Relaxed structures from a DFT study of Cd on Ga's site in Ga3AlAs4 (P-43m)

They can include metastable forms and reference structures, such as a clean host or a free molecule. Learned potentials proposed many of the starting structures, and made any amorphous part.

A periodic cell (Al6As24CdGa17, charge -1), relaxed in r2SCAN:
48
Lattice="-5.6712 -5.6712 5.6712 -5.6712 5.6712 5.6712 -5.6712 0 -11.3425" pbc="T T T"
As -7.084 -1.413 -9.922
Ga -8.524 -0.031 -8.475
As -9.937 -1.443 -7.063
As -7.154 1.325 -7.014
Ga -8.487 -2.875 -5.672
Ga -8.523 2.795 -5.672
Al -11.316 5.642 -5.695
Al -5.694 -0.029 -5.646
As -9.855 -4.345 -4.328
As -4.247 1.409 -4.261
As -7.093 -1.44 -4.223
As -9.938 1.411 -4.237
Cd -11.34 -2.836 -2.837
Ga -5.677 -2.833 -2.804
Ga -8.49 0.016 -2.81
Ga -2.834 0.003 -2.836
Ga -11.339 2.833 -2.835
As -7.099 -4.26 -1.413
As -4.257 -1.404 -1.406
As -12.742 1.411 -1.435
As -7.063 1.443 -1.415
As -9.924 4.26 -1.419
As -9.847 -1.337 -1.334
Ga -8.491 -2.812 0.018
Al -11.321 0.018 0.016
Al -5.669 0.012 0.012
Ga -8.508 2.846 -0.004
As -12.744 -1.445 1.393
As -7.075 -1.408 1.444
As -9.93 1.448 1.437
As -4.236 1.411 1.414
As -7.082 4.267 1.407
Ga -11.33 -2.833 2.815
Ga -14.156 -0.028 2.804
Ga -8.504 0.022 2.835
Ga -5.663 2.837 2.803
Ga -5.679 -2.832 2.857
As -9.935 -1.407 4.228
As -7.08 1.448 4.234
As -4.246 4.23 4.224
As -7.091 -4.261 4.261
Ga -8.519 -2.812 5.652
Al -11.34 0.011 5.662
Al -5.69 0.018 5.658
Ga -8.501 2.846 5.675
As -7.162 -1.338 7.006
As -9.946 1.444 7.087
Ga -8.521 0.016 8.48

A periodic cell (Al12As48CdGa35, charge -1), relaxed in r2SCAN:
96
Lattice="5.6712 11.3425 5.6712 5.6712 5.6712 -11.3425 -5.6712 11.3425 -5.6712" pbc="T T T"
Ga 2.833 11.341 -14.175
Ga 0.004 14.187 -14.175
Ga 2.853 22.69 -14.15
As 1.415 15.61 -12.758
As 4.243 18.424 -12.76
Al 5.643 11.348 -11.353
Ga 2.824 8.529 -11.35
Al 0 11.344 -11.346
Ga 2.827 14.18 -11.349
Al -0.029 16.996 -11.328
Ga 2.847 19.872 -11.333
As 4.186 9.992 -9.996
As 7.086 12.739 -9.921
As 1.398 12.777 -9.932
As -1.424 15.58 -9.903
As 4.255 15.59 -9.928
As 1.415 18.427 -9.937
As 7.082 18.419 -9.925
As 4.273 21.269 -9.912
Ga 0.011 8.501 -8.51
Cd 5.672 8.498 -8.505
Ga -2.822 11.337 -8.506
Ga 2.818 11.346 -8.538
Ga -0.003 14.173 -8.51
Ga 5.671 14.164 -8.506
Ga 2.831 17.011 -8.515
Ga 5.672 19.848 -8.505
Ga 2.839 22.688 -8.507
As 1.428 9.916 -7.089
As -1.388 12.748 -7.101
As 4.253 12.739 -7.093
As 1.417 15.59 -7.091
As 7.089 15.589 -7.086
As 4.255 18.421 -7.091
As 9.925 18.425 -7.073
As 1.414 21.264 -7.092
As 7.07 21.267 -7.101
As 4.254 24.106 -7.086
As 4.182 7.009 -7.012
As 7.156 9.996 -7.015
Ga 2.83 2.834 -5.666
Al -0.005 5.666 -5.658
Ga -2.826 8.504 -5.672
Ga 2.816 8.466 -5.657
Al 0.013 11.328 -5.68
Al 5.696 11.353 -5.657
Ga -2.82 14.138 -5.682
Ga 2.839 14.165 -5.681
Ga 8.52 14.18 -5.661
Al -0.007 16.995 -5.676
Al 5.677 17.011 -5.668
Ga 2.837 19.844 -5.677
As -1.388 9.908 -4.261
As 4.255 9.915 -4.27
As -4.183 12.679 -4.328
As 1.418 12.752 -4.254
As -1.424 15.588 -4.255
As 4.252 15.591 -4.26
As 9.931 15.608 -4.251
As 1.421 18.41 -4.271
As 7.099 18.421 -4.255
As 4.26 21.262 -4.261
As 1.396 7.075 -4.226
As 7.083 12.78 -4.231
Ga -2.822 11.322 -2.866
Ga 0.023 19.844 -2.854
Ga 0.001 2.825 -2.821
Ga 2.822 5.654 -2.825
Ga -0.004 8.499 -2.831
Ga 5.667 8.499 -2.845
Ga 2.835 11.32 -2.842
Ga -0.007 14.168 -2.836
Ga 5.654 14.174 -2.818
Ga 2.839 17.005 -2.833
Ga 8.493 16.993 -2.805
As 1.413 4.242 -1.397
As -1.423 7.103 -1.427
As 4.251 7.079 -1.418
As 1.414 9.917 -1.412
As 4.241 12.741 -1.414
As 1.414 15.589 -1.414
As 7.06 15.579 -1.404
As 4.26 18.424 -1.417
As -1.39 18.453 -1.422
As 1.429 21.249 -1.439
Ga 2.828 8.49 0.007
Al -0.008 11.339 -0.007
Al 5.67 11.335 0.003
Ga 2.834 14.168 0.007
Al 0.003 17.018 0
Al 0.029 22.665 -0.016
As 4.252 9.917 1.415
As 7.087 12.75 1.421
As 4.253 15.588 1.425
As 1.418 18.433 1.417
Ga 2.84 11.34 2.842

A periodic cell (Al6As24CdGa17, charge -1), relaxed in HSE06:
48
Lattice="-5.6712 -5.6712 5.6712 -5.6712 5.6712 5.6712 -5.6712 0 -11.3425" pbc="T T T"
As -7.08 -1.407 -9.921
Ga -8.523 -0.028 -8.471
As -9.945 -1.44 -7.062
As -7.149 1.336 -7.02
Ga -8.49 -2.871 -5.674
Ga -8.521 2.798 -5.67
Al -5.703 -0.027 -5.65
As -9.859 -4.334 -4.321
As -4.246 1.404 -4.27
As -7.094 -1.442 -4.222
As -9.938 1.407 -4.239
Cd -11.339 -2.838 -2.837
Ga -5.679 -2.832 -2.797
Ga -8.491 0.015 -2.808
Ga -2.833 0.003 -2.836
Ga -11.341 2.829 -2.836
As -7.105 -4.262 -1.411
As -4.248 -1.409 -1.402
As -12.741 1.408 -1.431
As -7.057 1.445 -1.421
As -9.931 4.264 -1.42
As -9.856 -1.345 -1.345
Ga -8.494 -2.808 0.015
Al -16.979 -0.027 -0.019
Al -11.313 0.018 0.013
Al -5.666 0.011 0.007
Ga -8.514 2.841 -0.011
As -12.737 -1.441 1.391
As -7.07 -1.406 1.44
As -4.233 1.409 1.411
As -9.931 1.45 1.444
As -7.089 4.261 1.402
Ga -11.323 -2.833 2.809
Ga -14.159 -0.029 2.801
Ga -8.506 0.016 2.836
Ga -5.658 2.841 2.798
Ga -5.687 -2.833 2.862
As -9.941 -1.406 4.234
As -7.077 1.451 4.225
As -4.243 4.231 4.224
As -7.091 -4.268 4.27
Ga -8.516 -2.808 5.655
Al -11.345 0.013 5.666
Al -5.696 0.02 5.658
Ga -8.496 2.84 5.681
As -7.152 -1.345 7.015
As -9.951 1.444 7.092
Ga -8.517 0.015 8.479

A periodic cell (Al6As24CdGa17, net moment 1 μB), relaxed in HSE06:
48
Lattice="-5.6712 -5.6712 5.6712 -5.6712 5.6712 5.6712 -5.6712 0 -11.3425" pbc="T T T"
As -7.085 -1.412 -9.923
Ga -8.518 -0.037 -8.475
As -7.154 1.331 -7.01
Ga -8.498 -2.866 -5.681
Ga -8.512 2.804 -5.664
Al -11.319 5.64 -5.688
Al -5.691 -0.035 -5.649
As -9.85 -4.337 -4.324
As -4.254 1.397 -4.255
As -7.096 -1.447 -4.236
As -9.935 1.427 -4.241
Cd -11.344 -2.864 -2.838
Ga -5.682 -2.836 -2.808
Ga -8.474 0.03 -2.85
Ga -2.833 -0.011 -2.835
Ga -11.341 2.837 -2.836
As -4.259 -1.413 -1.413
As -12.749 1.427 -1.433
As -7.066 1.439 -1.412
As -9.926 4.259 -1.418
As -9.841 -1.283 -1.328
Ga -8.509 -2.855 0.002
Al -11.357 0.038 0.03
Al -5.664 0.006 0.003
Ga -8.508 2.844 -0.007
As -12.735 -1.448 1.408
As -7.093 -1.402 1.419
As -9.925 1.446 1.435
As -4.238 1.403 1.419
As -7.078 4.258 1.412
Ga -11.314 -2.838 2.829
Ga -5.695 -2.84 2.843
Ga -14.161 -0.04 2.806
Ga -8.504 0.019 2.836
Ga -5.653 2.837 2.805
As -9.92 -1.402 4.25
As -7.081 1.449 4.233
As -4.242 4.229 4.237
As -7.085 -4.27 4.259
As -4.279 -1.445 4.265
As -12.767 1.401 4.25
Al -5.661 0.038 5.642
Ga -8.497 -2.842 5.67
Al -11.345 0.005 5.669
Ga -8.501 2.843 5.676
As -7.158 -1.286 7.01
As -9.947 1.442 7.082
Ga -8.536 0.03 8.511

A periodic cell (Al6As24CdGa17, charge -1), relaxed in DD-RSH-CAM:
48
Lattice="-5.6712 -5.6712 5.6712 -5.6712 5.6712 5.6712 -5.6712 0 -11.3425" pbc="T T T"
As -7.078 -1.404 -9.924
Ga -8.522 -0.029 -8.472
As -9.947 -1.437 -7.059
As -7.146 1.332 -7.016
Ga -8.49 -2.87 -5.674
Ga -8.52 2.8 -5.67
Al -11.309 5.642 -5.692
Al -5.702 -0.029 -5.648
As -9.862 -4.338 -4.325
As -4.248 1.4 -4.273
As -7.092 -1.441 -4.222
As -9.941 1.406 -4.242
Cd -11.339 -2.837 -2.837
Ga -5.679 -2.832 -2.795
Ga -8.491 0.015 -2.81
Ga -2.833 0.002 -2.836
Ga -11.34 2.83 -2.836
As -7.104 -4.266 -1.408
As -4.25 -1.406 -1.398
As -12.738 1.406 -1.428
As -7.054 1.443 -1.418
As -9.933 4.267 -1.417
As -9.859 -1.34 -1.341
Ga -8.494 -2.809 0.015
Al -11.314 0.02 0.015
Al -5.667 0.011 0.007
Ga -8.514 2.84 -0.012
As -12.735 -1.438 1.388
As -7.068 -1.404 1.438
As -9.934 1.449 1.444
As -4.234 1.405 1.408
As -7.087 4.264 1.398
Ga -11.322 -2.833 2.808
Ga -14.159 -0.029 2.801
Ga -8.506 0.016 2.836
Ga -5.657 2.84 2.795
Ga -5.687 -2.834 2.863
As -9.943 -1.404 4.237
As -7.075 1.45 4.226
As -4.245 4.232 4.224
As -7.089 -4.272 4.273
Ga -8.515 -2.809 5.655
Al -11.345 0.013 5.666
Al -5.695 0.022 5.657
Ga -8.496 2.84 5.681
As -7.149 -1.341 7.011
As -9.954 1.442 7.09
Ga -8.516 0.015 8.48

A periodic cell (Al6As24CdGa17, net moment 1 μB), relaxed in DD-RSH-CAM:
48
Lattice="-5.6712 -5.6712 5.6712 -5.6712 5.6712 5.6712 -5.6712 0 -11.3425" pbc="T T T"
As -7.083 -1.408 -9.926
Ga -8.517 -0.036 -8.474
As -7.149 1.329 -7.005
Ga -8.499 -2.866 -5.681
Ga -8.512 2.804 -5.664
Al -11.319 5.638 -5.69
Al -5.691 -0.037 -5.647
As -9.855 -4.339 -4.329
As -4.255 1.393 -4.257
As -7.094 -1.446 -4.237
As -9.938 1.425 -4.244
Cd -11.343 -2.858 -2.838
Ga -5.683 -2.837 -2.805
Ga -8.475 0.029 -2.85
Ga -2.833 -0.012 -2.835
Ga -11.341 2.838 -2.836
As -4.261 -1.41 -1.409
As -12.746 1.425 -1.43
As -7.064 1.437 -1.41
As -9.929 4.262 -1.416
As -9.843 -1.278 -1.321
Ga -8.51 -2.855 0.002
Al -11.358 0.041 0.033
Al -5.665 0.006 0.003
Ga -8.509 2.843 -0.008
As -12.732 -1.446 1.406
As -7.091 -1.4 1.416
As -9.927 1.445 1.435
As -4.24 1.399 1.416
As -7.076 4.261 1.409
Ga -11.312 -2.839 2.829
Ga -5.697 -2.841 2.843
Ga -14.162 -0.04 2.805
Ga -8.504 0.019 2.836
Ga -5.653 2.836 2.802
As -7.079 1.449 4.234
As -4.244 4.229 4.239
As -7.083 -4.275 4.262
As -9.922 -1.4 4.253
As -4.282 -1.443 4.266
As -12.766 1.397 4.253
Al -5.66 0.041 5.639
Ga -8.497 -2.844 5.67
Al -11.345 0.005 5.669
Ga -8.501 2.843 5.676
As -7.156 -1.281 7.002
As -9.949 1.44 7.08
Ga -8.536 0.029 8.512
